r²SCAN predicts that a dilute solid solution of gallium in FeB-type ZrSi (remark: it replaces Si; with a chemical potential of -1.24 eV for the replaced atom) has an E<sub>sol</sub> relative to the pure solute element of -0.91 eV.
r2SCAN with HSE06 band edges gives a Sb antisite on the Bi site in rhombohedral Ba<sub>2</sub>BiSbO<sub>6</sub> (in the growth that favours it most) a defect formation energy E^f for a mid-gap Fermi level of 0.41 eV.
r2SCAN+U gives the (110) surface plane of Ca<sub>2</sub>Mn<sub>3</sub>O<sub>8</sub> (space group C2/m, no. 12) (top layer O, then O and Ca) an outward displacement of the outermost O atoms relative to the slab centre of -0.15 Å.
r2SCAN+rVV10 gives the (001) surface plane of BaSe<sub>3</sub> (space group P-42<sub>1</sub>m, no. 113) (top layer 2 Se, then Se) an E − E<sub>VBM</sub> of occupied surface states of 0.42 eV and an isotropic surface stress f (tensile positive) of 0.5 N/m.